DFT results

compound  space group  system  functional  remark  WF [eV]
intermetallic Pt4PdCu4  I4/mmm  (110) surface, 11.3 Å film  r²SCAN  -  5.1
TiW3N4  Imm2  (100) surface, 5.7 Å film  GGA-PBEsol  -  4.5
ScPd  -  (110) film, about 9 Å thick  mBEEF  -  2.8
barium iridium germanide (BaIrGe)  P2_13  (001) surface, 10.1 Å film  r²SCAN  -  2.7
Pd8Si2P  C2/m  (110) surface, 3.9 Å film  BLYP  -  4.2
Ta5Ru6Pt  Immm  (001) surface, 12.7 Å film  r2SCAN+SOC  -  4.8
BaInGa2Ge  C2  (100) surface, 4.8 Å film  AM05  -  3.4
intermetallic InSnBi  I4mm  (100) surface, 5.4 Å film  HSEsol  doubtful  3.9